Calculated properties

Q: What does CHGNet 0.3.0 (machine-learned potential) give for NaNbS2 (P6_3/mmc) ((11-20)-plane biaxial strain: -3%)?
A: The energy relative to the unstrained cell is 9.638 meV/atom and the mean in-plane stress, positive in tension is -2.868 GPa.

Q: What does EAM (force field) give for Ti4CoAl7 (Imm2) (-4.5% biaxial strain parallel to (001), zero out-of-plane strain)?
A: The energy relative to the unstrained cell is 49.79 meV/atom and the mean in-plane stress, positive in tension is -12.38 GPa.

Task: estimate the MACE-MPA-0 (machine-learned potential) result for TaNb3C4 (Pmmm) (+3% uniaxial strain along [001], other dimensions held).
Answer: energy relative to the unstrained cell 17.01 meV/atom and uniaxial stress, positive in tension 15.34 GPa

Q: What does PBE give for PrYAl4 (F-43m) (+1% biaxial strain in the (001) plane) (remark: doubtful)?
A: The energy relative to the unstrained cell is 2.092 meV/atom.

Task: estimate the PBE result for Cd3In2GeO8 (Cm) ((001)-plane biaxial strain: +1.5%).
Answer: energy relative to the unstrained cell 2.279 meV/atom and mean in-plane stress, positive in tension 1.805 GPa

Task: estimate the PBEsol result for ordered Ge0.8Si0.2 (Imma) ((010)-plane biaxial strain: -1.5%).
Answer: energy relative to the unstrained cell 5.418 meV/atom and mean in-plane stress, positive in tension -2.619 GPa

Task: estimate the rigid-ion Morse (force field) result for ordered Mg0.25Zn0.75O (Amm2) ((010)-plane biaxial strain: -1.2%).
Answer: energy relative to the unstrained cell 2.403 meV/atom and mean in-plane stress, positive in tension -2.641 GPa

Task: estimate the PET-MAD-S 1.6+D3(BJ) (machine-learned potential) result for CuZn2GaS4 (I-42m) (+2% uniaxial strain along [001]).
Answer: energy relative to the unstrained cell 1.297 meV/atom and uniaxial stress, positive in tension 1.124 GPa